Computed values

With RPBE, we obtain for Co substituting for Ti at the (011) twin boundary in C54 TiSi₂ (areal solute density 0.88 atoms/nm², lattice parameters ordered a < b < c) (remark: not checked against measurements; the solute's site lies off the boundary plane) a ΔE_seg, most stable site, referenced to the like site in bulk TiSi₂ (negative for binding) of 0.03 eV.